Simulation summary

Compound & Symmetry & Theory & Formation energy [eV/atom] \\
\hline
KLaAg$_{6}$Sc$_{3}$SbO$_{12}$ & P312, no. 149 & r²SCAN & -1.98 \\